Computed values

According to PBEsol (partly with r2SCAN force constants) + T-matrix and Boltzmann transport, Zr on Si's site in 3C-SiC (space group F-43m) (neutral, 1e20 defects/cm³) (remark: the same calculation in r2SCAN missed its lab check; may not be converged in the phonon mesh; from a small supercell, whose images affect the defect strongly) has a lattice thermal conductivity at 300 K with a boundary scattering length of 20 nm of 29.7 W/(m·K), a lattice thermal conductivity at 300 K with a boundary scattering length of 100 nm of 63.8 W/(m·K) and a lattice thermal conductivity at 300 K with a boundary scattering length of 1000 nm of 100 W/(m·K). At the PBEsol (partly with r2SCAN force constants) + T-matrix and Boltzmann transport level, an In substitutional on Ga in alpha-GaN (neutral point defects, number density 1·10²⁰ cm⁻³) (remark: the same calculation in r2SCAN missed its lab check) shows a lattice thermal conductivity perpendicular to the c axis at 300 K of 142 W/(m·K) and a κph(300 K) along c of 141 W/(m·K). At the r2SCAN + T-matrix and Boltzmann transport level, a Cd substitutional on Ga in ZB GaAs (N_defect = 1e20 cm^-3, charge state -1, free-carrier scattering omitted) (remark: this method missed its lab check on dopants that give free carriers; the defect's scattering is probably a little low) shows a κ_lat at 300 K with the defect modeled as a pure force-constant perturbation of 31.2 W/(m·K). At the r2SCAN + T-matrix and Boltzmann transport level, a substitutional Mo atom in diamond cubic Si (neutral charge state, spin moment 2 μB, defect density 1×10²⁰ cm⁻³) (remark: this method missed its lab check; leaves out scattering by the defect's spin or reorientation) shows a lattice thermal conductivity at 300 K with a boundary scattering length of 20 nm of 12.9 W/(m·K), a lattice thermal conductivity at 300 K with a boundary scattering length of 100 nm of 24.1 W/(m·K) and a lattice thermal conductivity at 300 K with a boundary scattering length of 1000 nm of 37.0 W/(m·K). According to PBEsol (partly with r2SCAN force constants) + T-matrix and Boltzmann transport, a K substitutional on Al in α-Al2O3 (space group R-3c) (1E20 defects/cm3 of charge -2, K relaxes away from the ideal site, no phonon scattering by carriers, direction-averaged) (remark: the same calculation in r2SCAN missed its lab check on dopants that give free carriers; the defect's scattering is probably a little low) has a κ_lat at 300 K with the defect modeled as a pure force-constant perturbation of 28.2 W/(m·K). According to r2SCAN + T-matrix and Boltzmann transport, an As substitutional on O in monoclinic HfO2 (space group P21/c) (O site with CN = 3, As off-center, q = -1, defect conc. 1E20/cm3, excl. free-carrier scattering, direction-averaged) (remark: this method missed its lab check on dopants that give free carriers; the defect's scattering is probably a little low; the host's anharmonic force constants fit less well than usual) has a lattice thermal conductivity at 300 K with a boundary scattering length of 20 nm of 4.32 W/(m·K), a lattice thermal conductivity at 300 K with a boundary scattering length of 100 nm of 6.13 W/(m·K) and a lattice thermal conductivity at 300 K with a boundary scattering length of 1000 nm of 8.30 W/(m·K). According to r2SCAN + T-matrix and Boltzmann transport, an Au substitutional on Mg in MgO (space group Fm-3m) (N_defect = 1e20 cm^-3, charge state -1, free-carrier scattering omitted) (remark: this method missed its lab check on dopants that give free carriers; the defect's scattering is probably a little low; may not be converged in the phonon mesh) has a κ_lat at 300 K with the defect modeled as a pure force-constant perturbation of 39.8 W/(m·K). At the HSE06 (partly with r2SCAN force constants) + T-matrix and Boltzmann transport level, a P substitutional on Ga in ZnInGaO4 (space group R3m) (modeled as ordered, 1 x 10^20 defects per cm^3 of charge +2, ignoring phonon scattering by free carriers, mean over all directions) (remark: the same calculation in r2SCAN missed its lab check on dopants that give free carriers; the defect's scattering is probably a little low; the real, disordered material conducts heat much less well) shows a lattice thermal conductivity at 300 K with a boundary scattering length of 20 nm of 5.04 W/(m·K), a lattice thermal conductivity at 300 K with a boundary scattering length of 100 nm of 8.81 W/(m·K) and a lattice thermal conductivity at 300 K with a boundary scattering length of 1000 nm of 14.9 W/(m·K).